Simulation summary

ωB97M-V/C-PCM//B3LYP-D4 predicts that the cleavage of the Si-N bond in Si(NHSiH₃)(NH₂)₂-NHSiH₃ (Si3N4 cluster model) by aqueous HF in the presence of HCl (3 additional explicit water molecules, 1 M preassociated etchant, associative pathway) (remark: this method missed its lab check; the change with temperature is unreliable; probably overstates the barrier, as another protonated group would leave first; ωB97M-V's Si-N barriers are far below those from measured etch rates) has a log10 of the Eyring rate constant per bond (s⁻¹) at 80 °C and 1 M preassociated etchant of 4.6. DLPNO-CCSD(T)/CBS//B3LYP-D4 plus ωB97M-V/SMD solvation predicts that Si–Si bond rupture in aqueous medium with OH⁻ as the etching species (silicon represented by the cluster Si(SiH₃)₂(OH)–SiH₃) (2 additional explicit water molecules, 1 M etchant, associative mechanism) (remark: this method missed its lab check; the change with temperature is unreliable) has a log10 k (Eyring, per bond, k in s⁻¹, 80 °C, 1 M etchant) of 3.1. LC-ωPBE-D3(BJ)/SMD//B3LYP-D4 predicts that the Ti(OH)₃-NHTi(OH)₃ + NH₃ reaction in water (Ti–N cleavage, cluster model of an oxidized Ti nitride surface) (3 additional explicit water molecules, 1 M etchant, pathway in which the metal first binds the incoming group) (remark: this method missed its lab check; the change with temperature is unreliable; the metal has fewer neighbors than in many solids, so may react far more easily than its film; the metal may hold too few waters; ωB97M-V's barriers on metals are below measured ones; forms with a further bridge, which can be much lower, were left out) has a log10 k (Eyring, per bond, k in s⁻¹, 80 °C, 1 M etchant) of 7.6. r2SCAN-D4/SMD//B3LYP-D4 gives the Ge-Si oxidation reaction of Ge(GeH₃)(SiH₃)(OH)-SiH₃ (a molecular model of SiGe) with aqueous peroxyacetic acid (3 additional explicit water molecules, 1 M etchant, stepwise oxidation) (remark: this method missed its lab check; the change with temperature is unreliable; the vibrations don't confirm a saddle; ωB97M-V's barriers for Ge and SiGe are far above those from measured etch rates) a log10 k (Eyring, per bond, k in s⁻¹, 80 °C, 1 M etchant) of 0.9. LC-ωPBE-D3(BJ)/SMD//B3LYP-D4 predicts that the wet-etch step in which aqueous F⁻ breaks the Al-N bond of the AlN cluster model AlF₂(H₂O)-NHAl(OH)₂(H₂O) (3 additional explicit water molecules, 1 M etchant, pathway in which the metal first binds the incoming group) (remark: this method missed its lab check; the change with temperature is unreliable; the metal has fewer neighbors than in many solids, so may react far more easily than its film; the metal may hold too few waters; ωB97M-V's barriers on metals are below measured ones; forms with a further bridge, which can be much lower, were left out) has a log10 k (Eyring, per bond, k in s⁻¹, 80 °C, 1 M etchant) of 5.3. LC-ωPBE-D3(BJ)/SMD//B3LYP-D4 predicts that the oxidation of the Si-Si bond in the silicon cluster model SiH₂F-SiH₃ by aqueous H₂O₂/HCl (3 additional explicit water molecules, 1 M preassociated etchant, single-step oxidation) (remark: this method missed its lab check; the change with temperature is unreliable) has a log10 of the Eyring rate constant per bond (s⁻¹) at 80 °C and 1 M preassociated etchant of -4.9. ωB97M-V/C-PCM//B3LYP-D4 gives the aqueous cleavage of the Si-N bond of Si(NH2)2(OH)-N(SiH3)2 (a cluster model of silicon nitride) by HF with H3PO4 (3 further explicit waters, etchant at 1 mol/L, its parts already together, associative path) (remark: this method missed its lab check; the change with temperature is unreliable; probably overstates the barrier, as another protonated group would leave first; ωB97M-V's Si-N barriers are far below those from measured etch rates) a log10 of the Eyring rate constant per bond (s⁻¹) at 80 °C and 1 M preassociated etchant of 4.0 and a log10 of the Eyring rate constant per bond (s⁻¹) at 160 °C and 1 M preassociated etchant of 5.4. PBE0-D3(BJ)/SMD//B3LYP-D4 gives the cleavage of the Si–O bond in the Sn silicate model cluster SiF₃-OSn(OH)₃ by aqueous HF in the presence of H₃O⁺ (3 additional explicit water molecules, 1 M preassociated etchant, associative pathway) (remark: this method missed its lab check; the change with temperature is unreliable; the metal has fewer neighbors than in many solids, so may react far more easily than its film; the metal may hold too few waters; forms with a further bridge, which can be much lower, were left out) a log10 of the Eyring rate constant per bond (s⁻¹) at 80 °C and 1 M preassociated etchant of 8.2. PBE0-D3(BJ)/SMD//B3LYP-D4 gives the aqueous cleavage of the Si-As bond of SiF3-AsH2 (a cluster model of arsenic-doped silicon) by HF (3 further explicit waters, etchant at 1 mol/L, associative path) (remark: this method missed its lab check; the change with temperature is unreliable) a log10 k (Eyring, per bond, k in s⁻¹, 80 °C, 1 M etchant) of 4.0. PBE0-D3(BJ)/SMD//B3LYP-D4 predicts that the silicon nitride wet-etch step in which water, aided by H₃PO₄, cleaves the Si-N bond of the model cluster Si(NH₂)₃-NH₂ in aqueous solution (3 additional explicit water molecules, 1 M etchant, associative mechanism) (remark: this method missed its lab check; the change with temperature is unreliable; ωB97M-V's Si-N barriers are far below those from measured etch rates) has a log10 k (Eyring, per bond, k in s⁻¹, 80 °C, 1 M etchant) of 8.0 and a log10 k (Eyring, per bond, k in s⁻¹, 160 °C, 1 M etchant) of 8.9. LC-ωPBE-D3(BJ)/SMD//B3LYP-D4 predicts that aqueous Si-O scission with HF₂⁻ as the etching species (SiF₃-OSi(OH)₃ cluster for SiO₂) (6 additional explicit water molecules, 1 M etchant, associative mechanism) (remark: this method missed its lab check; the change with temperature is unreliable) has a log10 k (Eyring, per bond, k in s⁻¹, 80 °C, 1 M etchant) of 8.1. PBE0-D3(BJ)/SMD//B3LYP-D4 predicts that the aqueous cleavage of the Ge-O bond of Ge(OH)-OGeOH (a cluster model of GeO) by HCl (3 further explicit waters, etchant at 1 mol/L, its parts already together, associative path) (remark: this method missed its lab check; the change with temperature is unreliable) has a log10 of the Eyring rate constant per bond (s⁻¹) at 80 °C and 1 M preassociated etchant of 9.2. ωB97M-V/C-PCM//B3LYP-D4 gives aqueous-phase scission of the silicon–nitrogen bond in SiF₃-NHCH₃ (a molecular model for SiCN) by H₃PO₄ (3 additional explicit water molecules, 1 M etchant, associative mechanism) (remark: this method missed its lab check; the change with temperature is unreliable; ωB97M-V's Si-N barriers are far below those from measured etch rates) a log10 k (Eyring, per bond, k in s⁻¹, 80 °C, 1 M etchant) of 3.3 and a log10 k (Eyring, per bond, k in s⁻¹, 160 °C, 1 M etchant) of 5.4. PBE0-D3(BJ)/SMD//B3LYP-D4 gives the aqueous cleavage of the Ge-Si bond of Ge(SiH3)2(OH)-SiH3 (a cluster model of SiGe) by NH2O⁻ (3 further explicit waters, etchant at 1 mol/L, associative path) (remark: this method missed its lab check; the change with temperature is unreliable; ωB97M-V's barriers for Ge and SiGe are far above those from measured etch rates) a log10 k (Eyring, per bond, k in s⁻¹, 80 °C, 1 M etchant) of -2.4. LC-ωPBE-D3(BJ)/SMD//B3LYP-D4 gives the aqueous cleavage of the Si-O bond of SiH2(GeH3)-OH (a cluster model of SiGe) by OH⁻ (3 further explicit waters, etchant at 1 mol/L, associative path) (remark: this method missed its lab check; the change with temperature is unreliable) a log10 k (Eyring, per bond, k in s⁻¹, 80 °C, 1 M etchant) of 3.7. ωB97M-V/C-PCM//B3LYP-D4 predicts that the Si–N bond-breaking step in the wet etching of SiCN (modeled by the Si(CH₃)(NH₂)₂-NHSiH₃ cluster) by aqueous HF with HCl (3 additional explicit water molecules, 1 M preassociated etchant, associative pathway) (remark: this method missed its lab check; the change with temperature is unreliable; probably overstates the barrier, as another protonated group would leave first; ωB97M-V's Si-N barriers are far below those from measured etch rates) has a log10 of the Eyring rate constant per bond (s⁻¹) at 80 °C and 1 M preassociated etchant of 3.5. r2SCAN-D4/SMD//B3LYP-D4 predicts that the reaction in water in which HO₂⁻ oxidizes the Si-H bond of SiH(GeH₃)(OH)-H (a molecular model of SiGe) (3 additional explicit water molecules, 1 M etchant, stepwise oxidation) (remark: this method missed its lab check; the change with temperature is unreliable) has a log10 k (Eyring, per bond, k in s⁻¹, 80 °C, 1 M etchant) of 7.2. PBE0-D3(BJ)/SMD//B3LYP-D4 gives H₃O⁺-assisted hydrolysis of Zr(OH)₃–OZr(OH)₃ (a cluster mimicking ZrO₂) at the Zr–O bond in water (1 M etchant, +4 explicit H2O, hydrolytic cleavage) (remark: this method missed its lab check; the change with temperature is unreliable; the metal has fewer neighbors than in many solids, so may react far more easily than its film; the metal may hold too few waters; ωB97M-V's barriers on metals are below measured ones; forms with a further bridge, which can be much lower, were left out) a log10 k (Eyring, per bond, k in s⁻¹, 80 °C, 1 M etchant) of 5.8 and a log10 k (Eyring, per bond, k in s⁻¹, 160 °C, 1 M etchant) of 7.1. ωB97M-V/C-PCM//B3LYP-D4 predicts that the aqueous-phase hydrolysis of the Si-O linkage by water in the Si(OSiH₃)(OH)₂-OSiH₃ cluster representing SiO₂ (neat H₂O, associative path, 6 added explicit H₂O) (remark: this method missed its lab check; the change with temperature is unreliable) has a log10 k (Eyring, per bond, k in s⁻¹, 80 °C, pure water) of -1.0 and a log10 k (Eyring, per bond, k in s⁻¹, 160 °C, pure water) of -0.5. ωB97M-V/C-PCM//B3LYP-D4 gives aqueous H₃PO₄ plus H₃O⁺ cleavage of the Si-O bond at Si(OH)₂-O in the strained SiO₂ ring model Si(OH)₂O(SiH₂O) (3 additional explicit water molecules, 1 M preassociated etchant, associative pathway) (remark: this method missed its lab check; the change with temperature is unreliable) a log10 of the Eyring rate constant per bond (s⁻¹) at 80 °C and 1 M preassociated etchant of 6.0 and a log10 of the Eyring rate constant per bond (s⁻¹) at 160 °C and 1 M preassociated etchant of 5.3. r2SCAN-D4/SMD//B3LYP-D4 gives the aqueous cleavage of the Sc-N bond of ScCl2(H2O)-NHSc(OH)2(H2O) (a cluster model of ScN) by water (3 further explicit waters, in pure water, hydrolysis) (remark: this method missed its lab check; the change with temperature is unreliable; the metal has fewer neighbors than in many solids, so may react far more easily than its film; the metal may hold too few waters; ωB97M-V's barriers on metals are below measured ones; forms with a further bridge, which can be much lower, were left out) a log10 k (Eyring, per bond, k in s⁻¹, 80 °C, pure water) of 4.8 and a log10 k (Eyring, per bond, k in s⁻¹, 160 °C, pure water) of 6.2. r2SCAN-D4/SMD//B3LYP-D4 gives rupture of the Mo–O bond of MoO₂(OH)-OMoO₂OH (a molecular model of MoO₃) on attack by acetic acid in water (3 additional explicit water molecules, 1 M etchant, pathway in which the metal first binds the incoming group) (remark: this method missed its lab check; the change with temperature is unreliable; the metal has fewer neighbors than in many solids, so may react far more easily than its film; the metal may hold too few waters; ωB97M-V's barriers on metals are below measured ones; forms with a further bridge, which can be much lower, were left out) a log10 k (Eyring, per bond, k in s⁻¹, 80 °C, 1 M etchant) of 7.7. LC-ωPBE-D3(BJ)/SMD//B3LYP-D4 gives the aqueous cleavage of the Si-O bond of Si(OSi(OH)3)F2-OSi(OH)3 (a cluster model of SiO2) by acid hydrolysis with H3O⁺ (3 additional explicit water molecules, 1 M etchant, associative mechanism) (remark: this method missed its lab check; the change with temperature is unreliable; probably too high, as the hydronium must stay beside the bond) a log10 k (Eyring, per bond, k in s⁻¹, 80 °C, 1 M etchant) of -0.6 and a log10 k (Eyring, per bond, k in s⁻¹, 160 °C, 1 M etchant) of -0.2. r2SCAN-D4/SMD//B3LYP-D4 predicts that the aqueous-phase hydrolysis of the Sn-O linkage by water in the Sn(OH)₃-OSn(OH)₃ cluster representing SnO₂ (+6 explicit H2O, pure H2O, hydrolysis) (remark: this method missed its lab check; the change with temperature is unreliable; a structure keeps a stray imaginary mode; the metal has fewer neighbors than in many solids, so may react far more easily than its film; the metal may hold too few waters; ωB97M-V's barriers on metals are below measured ones; forms with a further bridge, which can be much lower, were left out) has a log10 k (Eyring, per bond, k in s⁻¹, 80 °C, pure water) of 4.3 and a log10 k (Eyring, per bond, k in s⁻¹, 160 °C, pure water) of 5.7. ωB97M-V/C-PCM//B3LYP-D4 predicts that the aqueous oxidation of the Si-H bond of Si-H at a corner of a ten-atom cage cut from silicon and capped with H, as on a (111) face (a cluster model of silicon) by peracetic acid with HF (3 additional explicit water molecules, 1 M preassociated etchant, single-step oxidation) (remark: this method missed its lab check; the change with temperature is unreliable) has a log10 of the Eyring rate constant per bond (s⁻¹) at 80 °C and 1 M preassociated etchant of -9.7. PBE0-D3(BJ)/SMD//B3LYP-D4 predicts that Si–Si bond rupture in aqueous medium with OH⁻ as the etching species (silicon represented by the cluster SiH(SiH₃)₂–SiH₃) (1 extra explicit H2O, 1 M etchant, associative mechanism) (remark: this method missed its lab check; the change with temperature is unreliable; with so few waters the barrier may be far off) has a log10 k (Eyring, per bond, k in s⁻¹, 80 °C, 1 M etchant) of 5.9. LC-ωPBE-D3(BJ)/SMD//B3LYP-D4 predicts that Ge–Ge bond breaking in GeH(GeH₃)(OH)–GeH₃ by neutral HF accompanied by H₃O⁺ in aqueous medium, a molecular model of germanium (3 additional explicit water molecules, 1 M preassociated etchant, associative pathway) (remark: this method missed its lab check; the change with temperature is unreliable; ωB97M-V's barriers for Ge and SiGe are far above those from measured etch rates) has a log10 of the Eyring rate constant per bond (s⁻¹) at 80 °C and 1 M preassociated etchant of -11.9. ωB97M-V/C-PCM//B3LYP-D4 gives the aqueous cleavage of the Ge-O bond of GeH(GeH3)2-OH (a cluster model of germanium) by OH⁻ (3 additional explicit water molecules, 1 M etchant, associative mechanism) (remark: this method missed its lab check; the change with temperature is unreliable) a log10 k (Eyring, per bond, k in s⁻¹, 80 °C, 1 M etchant) of 6.3. PBE0-D3(BJ)/SMD//B3LYP-D4 gives the aqueous cleavage of the Al-O bond of AlCl2(H2O)-OAl(OH)2(H2O) (a cluster model of Al2O3) by H3PO4 (3 further explicit waters, etchant at 1 mol/L, a path on which the metal first binds the new group) (remark: this method missed its lab check; the change with temperature is unreliable; the metal has fewer neighbors than in many solids, so may react far more easily than its film; the metal may hold too few waters; ωB97M-V's barriers on metals are below measured ones; forms with a further bridge, which can be much lower, were left out) a log10 k (Eyring, per bond, k in s⁻¹, 80 °C, 1 M etchant) of 7.4 and a log10 k (Eyring, per bond, k in s⁻¹, 160 °C, 1 M etchant) of 8.3. LC-ωPBE-D3(BJ)/SMD//B3LYP-D4 predicts that the aqueous cleavage of the Si-Si bond of SiF3-SiH3 (a cluster model of silicon) by water (helped by NH3) (3 further explicit waters, etchant at 1 mol/L, associative path) (remark: this method missed its lab check; the change with temperature is unreliable) has a log10 k (Eyring, per bond, k in s⁻¹, 80 °C, 1 M etchant) of -0.5. PBE0-D3(BJ)/SMD//B3LYP-D4 gives the aqueous oxidation of the Si-Ge bond of Si(OH)-Ge at a corner of a ten-atom cage cut from silicon and capped with H, as on a (111) face, with Si elsewhere (a cluster model of SiGe) by HO2⁻ (3 additional explicit water molecules, 1 M etchant, stepwise oxidation) (remark: this method missed its lab check; the change with temperature is unreliable; ωB97M-V's barriers for Ge and SiGe are far above those from measured etch rates) a log10 k (Eyring, per bond, k in s⁻¹, 80 °C, 1 M etchant) of 5.3. LC-ωPBE-D3(BJ)/SMD//B3LYP-D4 gives Ge-Si bond breaking by H2O, with assistance from NH₃, in the water-solvated GeH(SiH₃)₂-SiH₃ cluster model of SiGe (1 M etchant, +3 explicit H2O, direct reaction, no adduct formed) (remark: this method missed its lab check; the change with temperature is unreliable; ωB97M-V's barriers for Ge and SiGe are far above those from measured etch rates) a log10 k (Eyring, per bond, k in s⁻¹, 80 °C, 1 M etchant) of -16.5.